formula  space group  case  method  remark  result
the reaction Ir(EtCp)(cod)* → Ir(cyclo[CCH2CH2CHCHCH2CH2CH])(EtCp)* + H* on Ir(111) precovered with 7.4 O per nm²  -  1.61 nm² cell, cod: 1,5-cyclooctadiene  rev-vdW-DF2  this method missed its lab check on clean surfaces' barriers; includes a transfer of charge that depends on the cell, and is probably overstated  forward barrier E_a,fwd, referenced to the adsorbed reactant 1.13 eV
amorphous Al2O3 with 7.2 OH per nm²  -  C6H6 adsorbed, 1.11 nm² cell  r2SCAN+rVV10  includes a surface proton's move; one patch of a glass that a learned potential made; the slab has a lower form  shortest C–H distance between the molecule and the surface (C in the molecule, H in the surface) 2.28 Å; Bader charge of the adsorbate 0.03 e
interstitial Cl in an amorphous SiO₂ stack with Ru(0001) electrodes on both sides and 1.1 extra O per nm²  -  interface 1, 1.9 Å from the electrode's surface plane, 10.5×10¹³ /cm²  DFT-PBEsol  one site in one model; not checked against measurements  formation energy with the electron reservoir at the electrode Fermi level and Cl₂ molecules as the atomic reservoir -2.75 eV
the gas-phase dissociative ionization e⁻ + SnHBr3 → SnHBr2⁺ + Br + 2 e⁻  -  -  PBE0-D3(BJ)//ωB97X-D3(BJ)  not checked against measurements  thermochemical threshold at 0 K 11.09 eV
atomic O adsorbed on Al-terminated θ-CuAl2(001) precovered with 13.7 O per nm²  -  surface cell area 1.46 nm²  RPBE//rev-vdW-DF2  the same calculation in rev-vdW-DF2 missed its lab check on clean surfaces; the surface itself rearranges; the layer rearranges into a higher form than its reference, and a lower one may exist; the layer has a lower arrangement that the search missed; may include a further rebuilding of the surface  formation energy relative to H₂O(g) and H₂(g) -0.97 eV; adsorption energy difference from the bare surface (positive if weaker) 0.78 eV
titanium disilicide  Cmcm  off-stoichiometric, +0.2 at.% Si  r2SCAN + dilute-defect thermodynamics  this method missed its lab check on diffusion in compounds  sum of effective vacancy formation and migration energies for Si vacancy diffusion along b at 300 °C 3.12 eV; effective activation energy for diffusion via Si interstitials along the b axis at 300 °C (formation + migration) 5.26 eV
baddeleyite (zirconium oxide)  -  oxygen vacancies, threefold-coordinated O site, +2 charge state, free-carrier scattering neglected, defect concentration 1×10²⁰ cm⁻³, lattice parameters a < b < c  HSE06 (partly with r2SCAN force constants) + T-matrix and Boltzmann transport  the same calculation in r2SCAN missed its lab check on dopants that give free carriers; the defect's scattering is probably a little low; the host's anharmonic force constants fit less well than usual; a lower structure may have been missed; this charge state may not be the stable one  lattice thermal conductivity κ_lat in the [100] direction at 300 K 9.31 W m⁻¹ K⁻¹; b-axis lattice thermal conductivity κ_lat at 300 K 11.0 W m⁻¹ K⁻¹; lattice thermal conductivity κ_L along c* at 300 K 8.26 W m⁻¹ K⁻¹
gaseous Zr(NEtMe)  -  name: (ethylmethylamido)zirconium  B2GP-PLYP-D3(BJ)//ωB97X-D3(BJ)  not checked against measurements; a ground state's spin is unsure  first vertical ionization energy 5.65 eV; AIE (cation rearranges) 5.55 eV
aqueous cleavage of the As-O bond of As(OH)2-OAs(OH)2 (a cluster model of the native oxide of a III-V compound of As) by HCl  -  with 3 extra waters treated explicitly, 1 mol L⁻¹ preassembled etchant, direct pathway involving no adduct  ωB97M-V/SMD//B3LYP-D4  this method missed its lab check  gas-phase electronic contribution to the activation free energy at 25 °C -32.3 kJ mol⁻¹; continuum solvation contribution to the Gibbs energy of activation at 25 °C 42.3 kJ mol⁻¹; ΔZPE term of the free-energy barrier ΔG‡ at 25 °C -5.0 kJ mol⁻¹; thermal enthalpy correction to ΔG‡ (excluding ZPE) at 25 °C 5.5 kJ mol⁻¹; entropy correction (-TΔS) to the Gibbs activation energy at 25 °C 41.7 kJ mol⁻¹
[Si(C₂H₃O₂)(OH)₃] (solvent: water)  -  tetrahedral, singlet, ligand bound by 1 carboxyl O; ligand, in any protonation state: acetate  B3LYP-D4/C-PCM with no outer waters  -  silicon–carboxyl oxygen bond length 1.681 Å; shortest bond distance r(Si–OH) 1.618 Å; longest Si–OH bond 1.626 Å
In₄Ni₂Lu₅  Pbam  structure optimized with r2SCAN, axes chosen so that b > a > c  LAK  -  ρ₀λ product along a (constant mean free path approximation) 24.2 ×10⁻¹⁶ Ω m²; ρ₀λ product along b (constant mean free path approximation) 47.2 ×10⁻¹⁶ Ω m²; resistivity–mean free path product for transport along c, constant-λ approximation 12.2 ×10⁻¹⁶ Ω m²; ρ_0λ from the directionally averaged conductivity in the constant-mean-free-path approximation 20.8 ×10⁻¹⁶ Ω m²
the gas-phase ion-pair formation e⁻ + ZrMe → Zr⁺ + CH3⁻ + e⁻  -  -  r2SCAN-D4//ωB97X-D3(BJ)  not checked against measurements; a ground state's spin is unsure; an atom's spin-orbit lowering may be too small  thermochemical threshold at 0 K 9.14 eV